First-principles data

r2SCAN gives Rb3NbO8 (space group I-42m) a static dielectric constant of 8. PBEsol gives Ba2GaNbO6 (space group Fm-3m) a static dielectric constant of 31. PBEsol predicts that Ti2N2S (space group Cmc21) (+1% uniaxial strain along [001]) has a static dielectric constant of 15. PBEsol gives Os1 P4 (space group C222_1, No. 20) (remark: doubtful) a static dielectric constant of 23. PBEsol predicts that PbN3Br (space group P21/m) has a static dielectric constant of 39. PBEsol gives O8 Sn1 Sr2 Ti2 (space group C2/m, No. 12) a static dielectric constant of 41. PBEsol gives cubic BN a static dielectric constant of 7. When it is measured, the static permittivity is 7.1 (zincblende). PBEsol predicts that InAl2As3 (space group Imm2) (+1% uniaxial strain along [001]) (remark: doubtful) has a static dielectric constant of 13. PBEsol predicts that Cs1 H2 O8 P2 Sc1 (space group P2_1/c, No. 14) (uniaxially strained by +4.5% along [100]) has a static dielectric constant of 9. PBEsol predicts that SnMg2F6 (space group P-62m) (+0.5% uniaxial strain along [0001]) has a static dielectric constant of 13. PBEsol gives Au1 K3 Na2 O2 Te1 (space group P-4m2, No. 115) a static dielectric constant of 12. r2SCAN+D4 gives AgAu3Al4O8 (space group R-3m) (remark: doubtful) a static dielectric constant of 11.